Calculated properties

- SnGeTe2 (Cm, no. 8), wavelength: 2000: DFT-HSE06 refractive index n at 2000 nm from the HSE06 band structure 5.91, double refraction at 2000 nm calculated from HSE06 hybrid-functional bands 0.336